Calculated properties

[HSE06@PBE] HfSnO4(1 0 0) surface (space group Cmmm), 16.9 Å thick: CBM depth below vacuum = 5.50 eV
[GGA-PBEsol] Ge3Si11 (space group R3m), neutral point defect V_Ge (next to 4 Ge), 42-atom host supercell, Ge-rich regime: formation energy E_f = 2.17 eV
[GGA-PBE] h-MgO(10-10) surface (space group P6_3/mmc), 15.2 Å thick: CBM depth below vacuum = 2.18 eV; vs lab value: MgO (Fm-3m): electron affinity = 1 eV
[WC] CaPd2Si2 (space group I4/mmm), As substituting for Si, 1 in 10 (remark: doubtful: it includes the strain energy of another functional's geometry): ΔE_sub = 0.04 eV
[GGA-PBEsol] ScZn2Te3H(11-20) surface (space group P-6m2), 5.8 Å thick: CBM depth below vacuum = 4.52 eV
[GGA-PBE] rutile VO2 (space group P42/mnm), (001) surface, 4.3 Å film: electronic density of states near the Fermi level (within about 0.2 eV) = 0.363 states/eV per atom, DOS spin polarization near EF = 98.81 %, maximum local spin moment = 0.631 μB
[LDA] SnGeF4 (space group P2_1) (remark: doubtful: it relaxed to a cell whose proportions differ from the given one's by over 8%): ΔHf = -2.40 eV per atom
[r²SCAN] InAlPAs (space group R3m), neutral P-on-In antisite, 28-atom cell, from the pure elements (remark: doubtful: it includes the strain energy of another functional's geometry): formation energy E_f = 2.07 eV
[PET-OMat-S (machine-learned potential)] WMo3N4 (space group P-6m2) (remark: without LO-TO splitting): highest phonon wavenumber at q = 0 (without LO–TO splitting) = 611 1/cm
[r²SCAN] Pb5S4Se(1 0 0) surface (space group Immm), 8.6 Å thick: CBM depth below vacuum = 3.39 eV
[HSE06] zinc-blende AlAs (space group F-43m): calculated largest gap near EF = 2.167 eV, calculated electronic gap between occupied and empty levels = 2.167 eV; vs lab value: band gap = 2.16 eV (298 K)
[LDA] GaAlO3 (space group P1), neutral point defect V_O (site 5 of 6), supercell size: 30 atoms, reference: pure elements (remark: doubtful: it includes the strain energy of another functional's geometry): formation energy E_f = 5.27 eV
[LDA] Pt2SSe2Te (space group P3m1), nanosheet, layer number N = 1 (remark: doubtful): IP = 4.70 eV
[GGA-PBE] Sn4P3(10-11) surface (space group R-3m), 3.5 Å thick: surface energy γ = 0.40 J/m2
[vdW-DF-cx] melilite-type La2Si3N4O3(1 0 0) surface, 11.7 Å thick: IP = 3.96 eV
[GGA-PBE] AuCuSn2(10-10) surface (space group P-3m1), 11.2 Å thick: ⟨dNN⟩ = 2.691 angstrom, film thickness (nucleus to nucleus) = 9.564 angstrom, shortest interatomic distance = 2.661 angstrom